O_i near the Al2SiO5/GaN(0001) interface (5.4 Å into the GaN from interface 2, the N face, (000-1), of GaN against Al2SiO5, bonded to 4 Ga at charge +2, bonded to 3 Ga at charge -2) was studied in HSE06 hybrid DFT (remark: one site in one model; one charge is only metastable; this method missed its lab check), where its Et − Ev (0/-1), GaN equals 3.59 eV, its E_CBM(GaN) − ε(0/-1) equals -0.38 eV, its (0/-1) charge transition level above the VBM of amorphous Al2SiO5 equals 4.54 eV and its separation between the amorphous Al2SiO5 conduction-band edge and the 0/-1 trap level, EC − Et equals 1.17 eV.
Within TASK, a V_O–H complex near the SiO2/polar GaN interface (Ga-face (0001) GaN/a-SiO2 interface 1, 1.2 Å into the SiO2) (remark: one site in one model; the passivant doesn't stay bonded at the defect; includes a wider rearrangement of the stack; the same calculation in HSE06 missed its lab check) is found to have an Et − Ev (+3/+1), GaN of 0.88 eV.
Si on Ga's site with added H near the interface of pseudomorphic Al0.25Ga0.75N on GaN(0001) (4.2 Å into the Al0.25Ga0.75N from interface 1, the Ga face, (0001), of GaN against Al0.25Ga0.75N) was studied in TASK (remark: one site in one model; the passivant doesn't stay bonded at the defect; its depth differs with its charge; the same calculation in HSE06 missed its lab check), where its Et − Ev (+2/0), GaN equals 2.03 eV.
a Ga DB (N_3 back-bonds) with added S, Si3N4 on polar GaN, near-interface (Si3N4/GaN interface 1, gallium-polar (0001) orientation of the GaN, 0.6 Å into the GaN) was studied in HSE06 hybrid DFT (remark: one site in one model; a metastable level; a lower structure may be missing; the passivant also bonds to other atoms; this method missed its lab check), where its Et − Ev (0/-1), GaN equals 1.55 eV.
Within HSE06 hybrid DFT, an O vacancy with added H near the interface of Al2O3 on GaN(0001) (1.1 Å into the amorphous Al2O3 from interface 1, the Ga face, (0001), of GaN against Al2O3) (remark: one site in one model; one charge is only metastable; includes a wider rearrangement of the stack; this method missed its lab check) is found to have an Et − Ev (+1/0), GaN of 3.80 eV.
a near-interface H interstitial at coherently strained Al0.5Ga0.5N on GaN(0001) (5.1 Å from interface 2 toward the GaN bulk, N-polar GaN(000-1) in contact with Al0.5Ga0.5N, +1 charge state bonded to 1 N, -1 charge state bonded to 3 Ga) was studied in HSE06 hybrid DFT (remark: one site in one model; its depth differs with its charge; this method missed its lab check), where its Et − Ev (+1/-1), GaN equals 2.93 eV, its E_CBM(GaN) − ε(+1/-1) equals 0.28 eV, its Et − Ev (+1/-1), Al0.5Ga0.5N equals 3.17 eV and its E_CBM(Al0.5Ga0.5N) − ε(+1/-1) equals 0.98 eV.
Within HSE06 hybrid DFT, H_i near the HfO2/GaN(0001) interface (1.2 Å into the GaN from interface 1, the Ga face, (0001), of GaN against HfO2, bonded to 1 N at charge +1, bonded to 1 Ga + 1 Hf at charge -1) (remark: one site in one model; a metastable level; includes a wider rearrangement of the stack; the H stays a proton, with its electrons on the stack's own atoms; this method missed its lab check) is found to have an Et − Ev (+1/0), GaN of 2.78 eV, an E_CBM(GaN) − ε(+1/0) of 0.43 eV, a (+1/0) charge transition level above the VBM of amorphous HfO2 of 3.84 eV and a separation between the amorphous HfO2 conduction-band edge and the +1/0 trap level, EC − Et of 1.72 eV.